First-principles data

pyrite platinum pernitride, vacancy on the Pt sublattice; r2SCAN with HSE06 band edges (remark: further charges may be stable); ε(-/2-) − Ev: 1.43 eV; Ec − ε(-/2-): 1.01 eV; ε(2-/3-) − Ev: 1.72 eV; Ec − ε(2-/3-): 0.73 eV; ε(3-/4-) − Ev: 1.97 eV; Ec − ε(3-/4-): 0.48 eV
InGaAlSb3 [Imm2], Si on Ga's site; r2SCAN+rVV10 with HSE06 band edges; ε(+/0) − Ev: 0.94 eV; Ec − ε(+/0): 0.01 eV
α-silver gallium oxide, Si replacing Ga; HSE06 (remark: further charges may be stable); ε(+/0) − Ev: 1.98 eV; Ec − ε(+/0): 0.04 eV
Mg2ZnS3 [Cc], Al on Mg's site, site 4a at 0 0.08 0; HSE06 (remark: further charges may be stable); ε(+/-) − Ev: 3.92 eV; Ec − ε(+/-): 0.18 eV
Al3DyCl12 [#151], H interstitial; DD-RSH-CAM (remark: 4f levels left out); ε(+/-) − Ev: 4.43 eV; Ec − ε(+/-): 3.77 eV
Zr3GeO8 [#121], Gd replacing Zr, Wyckoff site 2a, x = 0, y = 0, z = 0; r2SCAN with HSE06 band edges (remark: 4f levels left out); ε(0/-) − Ev: 0.67 eV; Ec − ε(0/-): 5.06 eV
ZnYAsO [#129], Li replacing Zn; DD-RSH-CAM; ε(0/-) − Ev: 0.00 eV; Ec − ε(0/-): 1.86 eV
brannerite-type ZnV2O6 [C2/m], Ho on Zn's site; r2SCAN with HSE06 band edges (remark: further charges may be stable; 4f levels left out); ε(+/0) − Ev: 2.77 eV; Ec − ε(+/0): 1.04 eV
hexagonal lanthanum(III) oxide [#164], N-Si pair (N_O–Si_La); r2SCAN (remark: N_O–Si_La(+5) may not be converged); ε(5+/3+) − Ev: 0.86 eV
ferroelectric orthorhombic hafnium dioxide, Al-Ta pair (Al_Hf–Ta_Hf); r2SCAN (remark: some electrons of Al_Hf–Ta_Hf(-3) may be the host's own; some electrons of Al_Hf–Ta_Hf(-4) may be the host's own; Al_Hf–Ta_Hf(-4) may not be converged); ε(3-/4-) − Ev: 4.53 eV
aluminium tantalate [#12], H interstitial; r2SCAN with HSE06 band edges; ε(+/-) − Ev: 4.38 eV; Ec − ε(+/-): 1.36 eV
MoWSe4 [#187], vacancy on the Mo sublattice; r2SCAN+rVV10 with HSE06 band edges; ε(0/-) − Ev: 0.38 eV; Ec − ε(0/-): 1.04 eV; ε(-/2-) − Ev: 0.96 eV; Ec − ε(-/2-): 0.47 eV; ε(2-/3-) − Ev: 1.42 eV; Ec − ε(2-/3-): 0.00 eV
orthorhombic germanium monosulfide [#62], O replacing S; HSE06; ε(0/2-) − Ev: 1.66 eV; Ec − ε(0/2-): 0.03 eV
yttrium thiophosphate [#142], As replacing S, at (x, y, z) = (0.09, 0.11, 0.0), Wyckoff 32g; DD-RSH-CAM; ε(3+/+) − Ev: 0.50 eV; Ec − ε(3+/+): 3.25 eV; ε(+/-) − Ev: 2.02 eV; Ec − ε(+/-): 1.73 eV
barium antimonate [#162], Sb interstitial; HSE06 (remark: further charges may be stable); ε(+/0) − Ev: 4.76 eV; Ec − ε(+/0): 0.07 eV
CdSnSbP [Cc], Al on Sn's site; HSE06; ε(0/-) − Ev: 0.02 eV; Ec − ε(0/-): 0.57 eV
Cd4ZnSe5 [R3m], Se on Cd's site, site 3a at 0 0 0.4; r2SCAN+rVV10 with HSE06 band edges; ε(2+/+) − Ev: 0.14 eV; Ec − ε(2+/+): 1.44 eV; ε(+/0) − Ev: 0.45 eV; Ec − ε(+/0): 1.12 eV; ε(0/-) − Ev: 1.30 eV; Ec − ε(0/-): 0.27 eV
Rb2Se2 [#189], As replacing Se, 4h position, fractional coordinates 1/3, 2/3, 0.2; r2SCAN+rVV10 with HSE06 band edges; ε(+/0) − Ev: 0.54 eV; Ec − ε(+/0): 1.33 eV; ε(0/-) − Ev: 1.81 eV; Ec − ε(0/-): 0.07 eV
orthorhombic bismuth triselenide [#62], As replacing Se, 4c position, (x, y, z) = (0.37, 0.25, 0.55); HSE06; ε(3+/+) − Ev: 0.62 eV; Ec − ε(3+/+): 0.91 eV; ε(+/-) − Ev: 0.85 eV; Ec − ε(+/-): 0.67 eV
gallium monoxide [#92], F replacing O; r2SCAN with HSE06 band edges (remark: further charges may be stable); ε(+/-) − Ev: 3.00 eV; Ec − ε(+/-): 1.86 eV
Cu3La3Sb4 [#220], H interstitial; DD-RSH-CAM; ε(+/0) − Ev: 0.32 eV; Ec − ε(+/0): 0.00 eV
GaIn3O6 [#206], Mg replacing In; r2SCAN with HSE06 band edges (remark: further charges may be stable); ε(+/-) − Ev: 1.00 eV; Ec − ε(+/-): 1.75 eV
MgBaTe2O7 [#40], C replacing O, Wyckoff 4b, (x, y, z) = (0.25, 0.49, 0.96); r2SCAN with HSE06 band edges (remark: further charges may be stable); ε(4+/2+) − Ev: 1.82 eV; Ec − ε(4+/2+): 2.00 eV; ε(2+/0) − Ev: 2.32 eV; Ec − ε(2+/0): 1.49 eV
bixbyite indium sesquioxide, Mg-F pair (Mg_In–F_i); r2SCAN (remark: Mg_In–F_i can rearrange into a lower defect); ε(-/2-) − Ev: 0.97 eV